Simulation summary

B4Cr4Ga [Immm]
functional: DFT-r2SCAN
shear modulus: 168 GPa
Young's modulus: 405 GPa

GdSe2Tl [P6_3/mmc]
functional: DFT-r2SCAN
shear modulus: 22 GPa
Young's modulus: 57 GPa

L12 Ni3Sn [Pm-3m]
functional: DFT-r2SCAN
shear modulus: 86 GPa
Young's modulus: 224 GPa

layered LiNbO2
functional: DFT-r2SCAN
shear modulus: 112 GPa
Young's modulus: 275 GPa

Al6BeC7Nb14 [P6_3/m]
functional: DFT-r2SCAN
shear modulus: 118 GPa
Young's modulus: 291 GPa

Co2Cu2NiPt4 [P-3m1]
functional: DFT-r2SCAN
shear modulus: 89 GPa
Young's modulus: 234 GPa

BiPb2RbSe4 [R-3m]
functional: DFT-r2SCAN
shear modulus: 21 GPa
Young's modulus: 53 GPa

Pd2Rh6TeZn6 [P-4m2]
functional: DFT-r2SCAN
shear modulus: 67 GPa
Young's modulus: 177 GPa

BCLa2 [C2/m]
functional: DFT-PBEsol
shear modulus: 18 GPa
Young's modulus: 46 GPa

BaLa3SbTe3 [P4/mmm]
functional: DFT-r2SCAN
shear modulus: 26 GPa
Young's modulus: 66 GPa

BeS2Zn [Pmn2_1]
functional: DFT-r2SCAN
shear modulus: 49 GPa
Young's modulus: 124 GPa

NaGeO(OH)3 [R-3]
functional: r2SCAN+rVV10
shear modulus: 21 GPa
Young's modulus: 54 GPa